Computed values

CdLi2O4Ti (space group Pmn2_1, No. 31), (010) face by r²SCAN => specific surface energy 0.49 J m-2